First-principles data

triclinic ordered RuBr2.5Cl6.5 (space group P1) was studied in r²SCAN+rVV10, where its formation energy equals -0.43 eV per atom.